Formula  Case  Theory  Remark  Result
MgO (rock salt) with 4 of Mg substituted by Ga plus 2 Mg-site vacancies in 16 formula units  lowest arrangement found, stress-free, space group C2/m, pseudocubic axes a ≤ b ≤ c  r2SCAN+rVV10  this method missed its lab check  soft-mode frequency along the a axis 337 cm⁻¹; soft-mode frequency ωs in the b direction 366 cm⁻¹; wavenumber of the soft transverse optical phonon polarised along c 151 cm⁻¹; fraction of the a-axis ionic permittivity due to the soft mode 0.21; soft-mode fraction of the ionic dielectric constant along b 0.15; proportion of the ionic dielectric response along c arising from the soft phonon 0.48
Al-substituted BaZrO3 perovskite (2 Al replacing Zr, 1 O vacancy, 8-f.u. cell)  lowest arrangement found, stress-free, space group Amm2, pseudocubic axes a ≤ b ≤ c  DFT-PBEsol  the same calculation in r2SCAN+rVV10 missed its lab check  soft-mode frequency along the a axis 125 cm⁻¹; soft-mode frequency ωs in the b direction 125 cm⁻¹; wavenumber of the soft transverse optical phonon polarised along c 110 cm⁻¹; fraction of the a-axis ionic permittivity due to the soft mode 0.13; soft-mode fraction of the ionic dielectric constant along b 0.13; proportion of the ionic dielectric response along c arising from the soft phonon 0.52
defective rutile TiO2 with 2 Ti substituted by W and 1 additional Ti atom removed in a cell of 16 formula units  lowest arrangement found, stress-free, space group Fmm2, the ideal rutile cell's axes a ≤ b  DFT-PBEsol  the same calculation in r2SCAN+rVV10 missed its lab check; functionals disagree on whether it's polar; the cell is polar, so this may be a frozen ferroelectric's response; undoped rutile TiO2 comes out much too soft  soft-mode frequency along the a axis 45 cm⁻¹; soft-mode frequency ωs in the b direction 45 cm⁻¹; wavenumber of the soft transverse optical phonon polarised along c 49 cm⁻¹; fraction of the a-axis ionic permittivity due to the soft mode 0.29; soft-mode fraction of the ionic dielectric constant along b 0.29; proportion of the ionic dielectric response along c arising from the soft phonon 0.82
perovskite-phase LaLuO3  (111) film at 0% biaxial strain, space group Pnma, pseudocubic axes a ≤ b ≤ c  r2SCAN+rVV10  this method missed its lab check; r2SCAN+rVV10 missed a lab check of how strain shifts anatase's soft mode  soft-mode frequency along the a axis 128 cm⁻¹; soft-mode frequency ωs in the b direction 128 cm⁻¹; wavenumber of the soft transverse optical phonon polarised along c 90 cm⁻¹; fraction of the a-axis ionic permittivity due to the soft mode 0.21; soft-mode fraction of the ionic dielectric constant along b 0.21; proportion of the ionic dielectric response along c arising from the soft phonon 0.43
rutile TiO2 with 2 Ga for Ti and 1 W for Ti in 16 formula units  lowest arrangement found, stress-free, space group Fmm2, the ideal rutile cell's axes a ≤ b  r2SCAN+rVV10  this method missed its lab check; the cell is polar, so this may be a frozen ferroelectric's response; undoped rutile TiO2 comes out much too soft  soft-mode frequency along the a axis 58 cm⁻¹; soft-mode frequency ωs in the b direction 58 cm⁻¹; wavenumber of the soft transverse optical phonon polarised along c 67 cm⁻¹; fraction of the a-axis ionic permittivity due to the soft mode 0.33; soft-mode fraction of the ionic dielectric constant along b 0.33; proportion of the ionic dielectric response along c arising from the soft phonon 0.39
TiO2 in the rutile structure with Ti partially replaced by La and P (1 and 1, respectively, in 16 formula units)  lowest arrangement found, stress-free, space group P1, the ideal rutile cell's axes a ≤ b  DFT-PBEsol  the same calculation in r2SCAN+rVV10 missed its lab check; the rutile cell is partly reconstructed; the rutile cell can't hold a distortion that may lower it; the cell is polar, so this may be a frozen ferroelectric's response; undoped rutile TiO2 comes out much too soft  soft-mode frequency along the a axis 44 cm⁻¹; soft-mode frequency ωs in the b direction 44 cm⁻¹; wavenumber of the soft transverse optical phonon polarised along c 76 cm⁻¹; fraction of the a-axis ionic permittivity due to the soft mode 0.17; soft-mode fraction of the ionic dielectric constant along b 0.19; proportion of the ionic dielectric response along c arising from the soft phonon 0.14
perovskite-type SrZrO3/BaZrO3 superlattice with (110) interfaces  1 and 1 cation planes in turn, stress-free, space group P42mc, pseudocubic axes a ≤ b  DFT (LDA)  the same calculation in r2SCAN+rVV10 missed its lab check; functionals disagree on whether it's polar; the cell is polar, so this may be a frozen ferroelectric's response  soft-mode frequency along the a axis 137 cm⁻¹; soft-mode frequency ωs in the b direction 137 cm⁻¹; wavenumber of the soft transverse optical phonon polarised along c 30 cm⁻¹; fraction of the a-axis ionic permittivity due to the soft mode 0.21; soft-mode fraction of the ionic dielectric constant along b 0.21; proportion of the ionic dielectric response along c arising from the soft phonon 0.74
perovskite-type SrTiO3/BaTiO3 superlattice with (111) interfaces  3 and 1 cation planes in turn, stress-free, space group Cm, pseudocubic axes a ≤ b ≤ c  DFT-PBEsol  the same calculation in r2SCAN+rVV10 missed its lab check; the cell is polar, so this may be a frozen ferroelectric's response; its symmetry isn't settled; omits the quantum motion that keeps real SrTiO3 non-polar  soft-mode frequency along the a axis 7 cm⁻¹; soft-mode frequency ωs in the b direction 7 cm⁻¹; fraction of the a-axis ionic permittivity due to the soft mode 0.29